Calculated properties

The reaction O-H* + HfCl4 → O-HfCl3* + HCl at a full inhibitor layer of butyltrihydroxysilane (bound by Si(nBu)(OH)3 + H* → SiC4H11O2* + H2O; 2.8 per nm²) on amorphous SiO₂ surface with an OH density of 4.1 nm⁻² (surface cell area 1.45 nm²) was studied in HSE06-D3(BJ)//r²SCAN+rVV10 (remark: not checked against measurements; one patch of a glass that a learned potential made; the slab has a lower form), where its apparent activation energy relative to the separated reactants equals -0.41 eV, its surface reaction barrier starting from the adsorbed state equals 1.19 eV, its inhibitor-induced shift in transition-state energy (inhibited minus uninhibited surface, each at its best site) equals 0.32 eV, its reaction energy to the adsorbed products, relative to the separated reactants equals -0.55 eV and its reaction energy including product desorption, relative to the separated reactants equals -0.34 eV.